Simulation summary

| Crystal | Symmetry | Theory | Result |
|---|---|---|---|
| Rb5LiNiSi2O8 | C2/c | r2SCAN+U | rms atomic displacement of rubidium per Cartesian direction at 0 K 0.054 Å; rms atomic displacement of lithium per Cartesian direction at 0 K 0.080 Å; rms atomic displacement of nickel per Cartesian direction at 0 K 0.044 Å; rms atomic displacement of silicon per Cartesian direction at 0 K 0.046 Å; rms atomic displacement of oxygen per Cartesian direction at 0 K 0.064 Å |
| Ba6TeSe2S3 | C2/m | r2SCAN+rVV10 | rms atomic displacement of barium per Cartesian direction at 0 K 0.040 Å; rms atomic displacement of tellurium per Cartesian direction at 0 K 0.040 Å; rms atomic displacement of selenium per Cartesian direction at 0 K 0.047 Å; rms atomic displacement of sulfur per Cartesian direction at 0 K 0.058 Å |
| Zn2InCr3S8 | R-3m | DFT (r2SCAN) | rms atomic displacement of zinc per Cartesian direction at 0 K 0.046 Å; rms atomic displacement of indium per Cartesian direction at 0 K 0.039 Å; rms atomic displacement of chromium per Cartesian direction at 0 K 0.041 Å; rms atomic displacement of sulfur per Cartesian direction at 0 K 0.048 Å |
| CuGeF6 | P-1 | DFT (r2SCAN) | rms atomic displacement of copper per Cartesian direction at 0 K 0.043 Å; rms atomic displacement of germanium per Cartesian direction at 0 K 0.037 Å; rms atomic displacement of fluorine per Cartesian direction at 0 K 0.063 Å |
| Sr4NF5 | Immm | DFT (r2SCAN) | rms atomic displacement of strontium per Cartesian direction at 0 K 0.041 Å; rms atomic displacement of nitrogen per Cartesian direction at 0 K 0.062 Å; rms atomic displacement of fluorine per Cartesian direction at 0 K 0.068 Å |
| Ba3MgUS6 | R-3c | r2SCAN+rVV10 | rms atomic displacement of barium per Cartesian direction at 0 K 0.039 Å; rms atomic displacement of magnesium per Cartesian direction at 0 K 0.057 Å; rms atomic displacement of uranium per Cartesian direction at 0 K 0.030 Å; rms atomic displacement of sulfur per Cartesian direction at 0 K 0.054 Å |
| Na2Ca3B5O8(SO4)2(OH)2Cl | C2/c | DFT (r2SCAN) | rms atomic displacement of sodium per Cartesian direction at 0 K 0.073 Å; rms atomic displacement of calcium per Cartesian direction at 0 K 0.050 Å; rms atomic displacement of hydrogen per Cartesian direction at 0 K 0.139 Å; rms atomic displacement of boron per Cartesian direction at 0 K 0.052 Å; rms atomic displacement of sulfur per Cartesian direction at 0 K 0.043 Å; rms atomic displacement of chlorine per Cartesian direction at 0 K 0.061 Å |
| MnTiO3 | Cmcm | r2SCAN+U | rms atomic displacement of manganese per Cartesian direction at 0 K 0.045 Å; rms atomic displacement of titanium per Cartesian direction at 0 K 0.040 Å; rms atomic displacement of oxygen per Cartesian direction at 0 K 0.064 Å |
| rock-salt cesium hydride | Fm-3m | r2SCAN+rVV10 | rms atomic displacement of cesium per Cartesian direction at 0 K 0.056 Å; rms atomic displacement of hydrogen per Cartesian direction at 0 K 0.179 Å |
| Cu2CdGeTe2Se2 | C2 | r2SCAN+rVV10 | rms atomic displacement of copper per Cartesian direction at 0 K 0.054 Å; rms atomic displacement of cadmium per Cartesian direction at 0 K 0.047 Å; rms atomic displacement of germanium per Cartesian direction at 0 K 0.042 Å; rms atomic displacement of tellurium per Cartesian direction at 0 K 0.040 Å; rms atomic displacement of selenium per Cartesian direction at 0 K 0.044 Å |
| rubidium calcium carbonate fluoride | P-62m | DFT (r2SCAN) | rms atomic displacement of rubidium per Cartesian direction at 0 K 0.052 Å; rms atomic displacement of calcium per Cartesian direction at 0 K 0.047 Å; rms atomic displacement of carbon per Cartesian direction at 0 K 0.056 Å; rms atomic displacement of oxygen per Cartesian direction at 0 K 0.073 Å; rms atomic displacement of fluorine per Cartesian direction at 0 K 0.082 Å |
| AgScSi2O6 | C2/c | DFT (r2SCAN) | rms atomic displacement of silver per Cartesian direction at 0 K 0.047 Å; rms atomic displacement of scandium per Cartesian direction at 0 K 0.040 Å; rms atomic displacement of silicon per Cartesian direction at 0 K 0.041 Å; rms atomic displacement of oxygen per Cartesian direction at 0 K 0.057 Å |
| Sr3Ga2N4 | C2/c | DFT (r2SCAN) | rms atomic displacement of strontium per Cartesian direction at 0 K 0.041 Å; rms atomic displacement of gallium per Cartesian direction at 0 K 0.037 Å; rms atomic displacement of nitrogen per Cartesian direction at 0 K 0.057 Å |
| Ba2OTe | Cmcm | r2SCAN+rVV10 | rms atomic displacement of barium per Cartesian direction at 0 K 0.042 Å; rms atomic displacement of oxygen per Cartesian direction at 0 K 0.066 Å; rms atomic displacement of tellurium per Cartesian direction at 0 K 0.044 Å |
| Pb2Hg4O(NO3)6 | Fd-3m | DFT (r2SCAN) | rms atomic displacement of lead per Cartesian direction at 0 K 0.043 Å; rms atomic displacement of mercury per Cartesian direction at 0 K 0.044 Å; rms atomic displacement of nitrogen per Cartesian direction at 0 K 0.063 Å; rms atomic displacement of oxygen per Cartesian direction at 0 K 0.078 Å |
| GeRuTe | P2_1/c | DFT (r2SCAN) | rms atomic displacement of germanium per Cartesian direction at 0 K 0.038 Å; rms atomic displacement of ruthenium per Cartesian direction at 0 K 0.031 Å; rms atomic displacement of tellurium per Cartesian direction at 0 K 0.031 Å |
| L12 Cu3Al | Pm-3m | DFT (r2SCAN) | rms atomic displacement of copper per Cartesian direction at 0 K 0.043 Å; rms atomic displacement of aluminum per Cartesian direction at 0 K 0.051 Å |
| La2YAgS5 | Cmc2_1 | DFT (r2SCAN) | rms atomic displacement of silver per Cartesian direction at 0 K 0.057 Å; rms atomic displacement of lanthanum per Cartesian direction at 0 K 0.037 Å; rms atomic displacement of yttrium per Cartesian direction at 0 K 0.040 Å; rms atomic displacement of sulfur per Cartesian direction at 0 K 0.053 Å |
| RbAuF6 | R-3 | DFT (r2SCAN) | rms atomic displacement of rubidium per Cartesian direction at 0 K 0.055 Å; rms atomic displacement of gold per Cartesian direction at 0 K 0.038 Å; rms atomic displacement of fluorine per Cartesian direction at 0 K 0.074 Å |
| SrCaMgAsP | Cmc2_1 | r2SCAN+rVV10 | rms atomic displacement of strontium per Cartesian direction at 0 K 0.046 Å; rms atomic displacement of calcium per Cartesian direction at 0 K 0.052 Å; rms atomic displacement of magnesium per Cartesian direction at 0 K 0.057 Å; rms atomic displacement of arsenic per Cartesian direction at 0 K 0.042 Å; rms atomic displacement of phosphorus per Cartesian direction at 0 K 0.054 Å |
| Sc2RuAl3 | P63/mmc | DFT (r2SCAN) | rms atomic displacement of scandium per Cartesian direction at 0 K 0.047 Å; rms atomic displacement of ruthenium per Cartesian direction at 0 K 0.037 Å; rms atomic displacement of aluminum per Cartesian direction at 0 K 0.050 Å |
| Pr2Te4O11 | C2/c | DFT (r2SCAN) | rms atomic displacement of praseodymium per Cartesian direction at 0 K 0.033 Å; rms atomic displacement of tellurium per Cartesian direction at 0 K 0.035 Å; rms atomic displacement of oxygen per Cartesian direction at 0 K 0.062 Å |
| stannite CuZn2GaSe4 | - | DFT (r2SCAN) | rms atomic displacement of copper per Cartesian direction at 0 K 0.053 Å; rms atomic displacement of zinc per Cartesian direction at 0 K 0.048 Å; rms atomic displacement of gallium per Cartesian direction at 0 K 0.043 Å; rms atomic displacement of selenium per Cartesian direction at 0 K 0.042 Å |
| CaMg5Bi4 | P-3m1 | r2SCAN+rVV10 | rms atomic displacement of calcium per Cartesian direction at 0 K 0.058 Å; rms atomic displacement of magnesium per Cartesian direction at 0 K 0.066 Å; rms atomic displacement of bismuth per Cartesian direction at 0 K 0.038 Å |
| stannite Cu2MnSnS4 | I-42m | DFT (r2SCAN) | rms atomic displacement of copper per Cartesian direction at 0 K 0.055 Å; rms atomic displacement of manganese per Cartesian direction at 0 K 0.051 Å; rms atomic displacement of tin per Cartesian direction at 0 K 0.039 Å; rms atomic displacement of sulfur per Cartesian direction at 0 K 0.052 Å |
| C40 CrSi2 | P6222 | DFT (r2SCAN) | rms atomic displacement of chromium per Cartesian direction at 0 K 0.034 Å; rms atomic displacement of silicon per Cartesian direction at 0 K 0.044 Å |
| C6H6N4S2 | P2_1/c | r2SCAN+rVV10 | rms atomic displacement of carbon per Cartesian direction at 0 K 0.064 Å; rms atomic displacement of hydrogen per Cartesian direction at 0 K 0.153 Å; rms atomic displacement of nitrogen per Cartesian direction at 0 K 0.072 Å; rms atomic displacement of sulfur per Cartesian direction at 0 K 0.065 Å |
| Ca2MnWO6 | P2_1/c | r2SCAN+U | rms atomic displacement of calcium per Cartesian direction at 0 K 0.049 Å; rms atomic displacement of manganese per Cartesian direction at 0 K 0.042 Å; rms atomic displacement of tungsten per Cartesian direction at 0 K 0.027 Å; rms atomic displacement of oxygen per Cartesian direction at 0 K 0.057 Å |
| Co3Ga2Ge | Cmmm | DFT (r2SCAN) | rms atomic displacement of cobalt per Cartesian direction at 0 K 0.043 Å; rms atomic displacement of gallium per Cartesian direction at 0 K 0.038 Å; rms atomic displacement of germanium per Cartesian direction at 0 K 0.037 Å |
| BaSm2PtO5 | P4/mbm | DFT (r2SCAN) | rms atomic displacement of barium per Cartesian direction at 0 K 0.038 Å; rms atomic displacement of samarium per Cartesian direction at 0 K 0.031 Å; rms atomic displacement of platinum per Cartesian direction at 0 K 0.027 Å; rms atomic displacement of oxygen per Cartesian direction at 0 K 0.060 Å |
| Rb2AgAsS4 | P-1 | r2SCAN+rVV10 | rms atomic displacement of rubidium per Cartesian direction at 0 K 0.058 Å; rms atomic displacement of silver per Cartesian direction at 0 K 0.056 Å; rms atomic displacement of arsenic per Cartesian direction at 0 K 0.044 Å; rms atomic displacement of sulfur per Cartesian direction at 0 K 0.061 Å |
| Ca2Sn3O8 | C2/m | DFT (r2SCAN) | rms atomic displacement of calcium per Cartesian direction at 0 K 0.046 Å; rms atomic displacement of tin per Cartesian direction at 0 K 0.031 Å; rms atomic displacement of oxygen per Cartesian direction at 0 K 0.054 Å |